MnCo5Ga4 (space group R-3m) by r²SCAN -> G 75 GPa, elastic modulus 198 GPa
ZrTaCu (space group P4/nmm) by r²SCAN -> G 53 GPa, elastic modulus 142 GPa
La3Ir3O11 (space group Pn-3) by r²SCAN -> G 57 GPa, elastic modulus 153 GPa
Li2CuCoO4 (space group Imma) by r²SCAN -> G 92 GPa, elastic modulus 229 GPa
TiRhAl5 (space group P4/mmm) by r²SCAN -> G 73 GPa, elastic modulus 183 GPa
La2Ag5Al5 (space group Pmmm) by PBEsol -> G 52 GPa, elastic modulus 132 GPa
La6BiSe3 (space group P21/m) by r²SCAN -> G 23 GPa, elastic modulus 60 GPa
ruthenium(VIII) oxide (RuO4) (space group P-43n) by r²SCAN+rVV10 -> G 12 GPa, elastic modulus 29 GPa
Tb7CoI12 (space group R-3) by r²SCAN -> G 12 GPa, elastic modulus 30 GPa
La3AuSi3 (space group Imm2) by PBEsol -> G 31 GPa, elastic modulus 83 GPa
Pd6CuSb (space group C2/m) by r²SCAN -> G 44 GPa, elastic modulus 122 GPa
LaMoGe3 (space group P63/mmc) by r²SCAN -> G 76 GPa, elastic modulus 186 GPa